Computed values

formula; system; method; remark; lg(k_fwd/s⁻¹) at 200 °C; lg(k_fwd/s⁻¹) at 300 °C; lg(k_fwd/s⁻¹) at 400 °C; log10 of the reactive sticking probability at 300 °C, assuming no blocking by the layer
the reaction Rh(acac)(CO)2* → Rh(CH3C(O)CHC(CH2)O)(CO)2* + H* on Rh(111) precovered with 6.4 CH3 per nm²; 1.57 nm² cell, acac: acetylacetonate; harmonic transition-state theory on RPBE//rev-vdW-DF2; "the barrier may be too high, as the path starts above the reactants' lowest state; may be too fast, as any rise to the separated fragments isn't counted"; -11.5; -7.5; -4.6; -24.7